DFT results

1. a free-standing (001) film of 6 cation layers cut from tetragonal (P42/nmc) ZrO2, indexed on a 3.6 × 3.6 × 5.2 Å cell, with 2 × (O added as a peroxide) on each face per 26 Å² cell: one-shot HSE06 on r²SCAN+rVV10 orbitals and geometries (remark: this method missed its lab check; the k-mesh can miss a band edge) ionisation energy (from the bulk band edge, mean of both faces) 9.06 eV